corundum (alumina), substitutional silver on the aluminum site, defect charge -2, Ag relaxes away from the ideal site by r²SCAN + T-matrix (remark: not checked against measurements; the defect's scattering is probably a little low; a weak resonance can come from the cell's size) → ν_res for phonon scattering 2.7 THz
As in place of one Nb atom 0.7 Å below the Si-terminated NbSi2(10-12) surface, As relaxes off the site by r²SCAN+rVV10 on rescaled rev-vdW-DF2 geometries (remark: the same calculation in rev-vdW-DF2 missed its lab check on pure metals; reference state: metastable, as a structure with a displaced host atom lies lower) → E_seg (vs. equivalent site 4.1 Å deep, negative when this site is preferred) -2.99 eV
pristine (001) facet of C54-type TiSi2, Cl atom (in Cl3Ti; bonded to Ti, and to Ti of the surface; one of 3 alike) of reacted TiCl4 (split into Cl3Ti (on Si and Ti) and Cl (on Ti)), adsorption density 0.64 nm⁻² by r²SCAN+rVV10 (remark: the thin slab distorts; the surface is metastable, as it has a lower form; other products may be lower) → internuclear distance of the chlorine-titanium bond 2.35 angstrom, Cl(adsorbate)-Ti(surface) bond distance 2.46 angstrom, height h above the top non-H atom of the adsorbate-free slab 2.5 angstrom
reactant complex of the gas-phase abstraction Ru(cymene)(chd) + H → Ru(cyclo[C(CH(CH2)(CH3))CHCHC(CH3)CHCH])(chd) + H2, doublet; chd: 1,3-cyclohexadiene, cymene: p-cymene by PBE0-D3(BJ)//ωB97X-D3(BJ) (remark: not checked against measurements) → enthalpy minus the summed enthalpies of the isolated reactants, all at 298 K -76.8 kJ/mol
m-hafnium oxide, substitutional nitrogen on the oxygen site next to substitutional barium on the hafnium site, charge +3, at a 3-fold site of O, C1 symmetry, local vibrational mode: the 2nd highest of 2, mainly a stretch of O-N by r2SCAN → fraction of the mode's kinetic energy localized on the defect's N atom 0.58, normalized kinetic energy distribution (KED) weight in the mode for a neighboring O atom 1.28 Å away from the defect's N 0.39
amorphous SiO2 surface at a coverage of 4.1 OH per nm², C atom (in a molecule with no bond to the surface; bonded to H and 2 C; one of 5 alike) of intact adsorbed SiPh(OMe)3, adsorption density 0.69 nm⁻² by PBEsol ΔSCF on r²SCAN+rVV10 geometries (remark: its lab check passed, but had no case like this; one small patch, and a learned potential made the glass; the surface is metastable, as it has a lower form) → C 1s XPS peak position on a binding-energy scale zeroed at the adsorbate-free surface's vacuum level and calibrated with one measured line 289.64 eV
amorphous In-Ga-Zn oxide (In:Ga:Zn = 5:1:6), O atom (bonded to 1 In and 3 Zn at 1.98 to 2.15 Å), defect-free, quenched sample 2 by r²SCAN with semicore states (remark: such values missed their lab check; a learned potential made the glass) → C_Q(¹⁷O) 1.03 MHz
first intermediate in the aqueous cleavage of the Si-H bond of SiH2(GeH3)-H (a cluster model of SiGe) by OH⁻, 3 further explicit waters, etchant at 1 mol/L, associative path; at this point: adduct by B3LYP-D4/C-PCM → length of the Si–H bond to the leaving group 1.488 angstrom, Si-O bond length (entering group) 1.810 angstrom, entering group–reaction centre–leaving group bond angle 95 deg
a-SiCN:H with 39 at.% H (modeled as Si36N22C28H54), one CO molecule, at one cell's bottleneck, in a ring of 12 Si, 5 C and 7 N atoms, centred 1.38 Å from the nearest atom of the undisturbed glass, closest contact C to H 2.02 Å by transition-state theory on r²SCAN+rVV10 (remark: not checked against measurements; the glass is a bond-switching model; for the intact gas, which may also react with the glass; uncertain by an order of magnitude or more; a real film may be far more permeable) → log10 permeability coefficient (mol m⁻¹ s⁻¹ Pa⁻¹) for that cell at 25 °C, dilute gas -38.7, log10 permeability coefficient (mol m⁻¹ s⁻¹ Pa⁻¹) for that cell at 200 °C, dilute gas -30.1, log10 permeability coefficient (mol m⁻¹ s⁻¹ Pa⁻¹) for that cell at 400 °C, dilute gas -25.7
amorphous In-Ga oxide (In:Ga = 3:1), Ga atom (bonded to 4 O; 3.96 Å from the defect) at interstitial H (charge +1; as a hydroxyl; nearest metals In at 2.5 Å, In at 2.7 Å, In at 2.7 Å, In at 2.9 Å and In at 3.0 Å) by r2SCAN (remark: not checked against measurements; a learned potential made the glass; includes a lasting rearrangement of the glass; without the cell's charged background, about 0.2 eV higher per unit of positive charge; with the core hole its sign may differ) → initial-state contribution to the Ga 1s binding energy shift from the average over Ga atoms in the defect-free film 0.36 eV, initial-state Ga 1s core-level binding energy shift relative to the same atom in the defect-free structure 0.30 eV
Ag(111) with 0.9 Br per nm² on its terrace, etch step *Ag + *Br → AgBr(g) (the Ag is an adatom, and takes Br from the terrace), 1.15 nm² cell by rev-vdW-DF2//r²SCAN+rVV10 (remark: not checked against measurements; the saddle may be that of another motion) → E_act 0.06 eV, transition-state energy relative to the adsorbed products 0.05 eV, maximum energy climb along the path through desorption, from any state to a later one 2.06 eV
single C adatom on the Ru(0001) surface by transition-state theory on r²SCAN+rVV10 (remark: this method missed its lab check on barriers; the program warned about an electronic state) → jump rate per path along the easiest diffusion direction at 25 °C 0.45 s⁻¹, jump rate per path along the easiest diffusion direction at 100 °C 220 s⁻¹, jump rate per path along the easiest diffusion direction at 250 °C 260000 s⁻¹, jump rate per path along the easiest diffusion direction at 400 °C 1.3e+07 s⁻¹